Simulation summary

[rev-vdW-DF2] the reaction BH2* → BH* + H* on Ir(211) (remark: not checked against measurements): reaction energy with each species adsorbed separately = -0.86 eV
[HISS] an O vacancy near the interface of amorphous HfO2 on amorphous InGaZnO4, 6.3 Å into the amorphous InGaZnO4 from interface 1, at a site bonded to 2 Ga + 1 In (remark: one site in one model; a nearby site is lower; a lower state of another sort isn't counted; includes a wider rearrangement of the stack; not converged with the cell's size; a lower structure may be missing; the same calculation in HSE06 missed its lab check): effective correlation energy U_eff at charge state +1 = -1.67 eV
[LAK on r²SCAN geometries] amorphous In-Ga-Zn oxide (In:Ga:Zn = 1:2:1), Zn atom (neighbours O at 1.96, 1.98, 2.01 and 2.07 Å; nearest metal In at 2.89 Å; 4.21 Å from the defect) at an O vacancy (charge +1; the missing O was bonded to 3 Ga; nearest metals Ga at 1.8 Å, Ga at 1.9 Å, Ga at 2.1 Å, Zn at 2.7 Å and Ga at 3.6 Å) (remark: a learned potential made the glass; this form is never the stable one in HSE06): spin-up minus spin-down s-electron count in the atomic PAW sphere = 0.003 electrons, α minus β p-electron population in the atom's PAW sphere = 0.003 electrons, local d spin magnetization in the PAW sphere = 0.002 electrons
[PBEsol ΔSCF on r²SCAN+rVV10 geometries] bare Mo(110) surface, surface Mo atom (bonded to 10 Mo, and to C of the adsorbate; level with the adsorbate-free surface's top heavy atom; one of 3 alike) beside the adsorbed product of the step NMe2* → NMe* + CH3* (earlier: NMe2 is adsorbed alone), coverage 0.89 per nm² (remark: its lab check passed, but had no case like this; the product may have lower forms): Mo 3d5/2 core-electron binding energy (CEBE) from EF on a scale anchored to one measured line = 227.74 eV, Mo 3d5/2 core-level shift with respect to the substrate line = -0.16 eV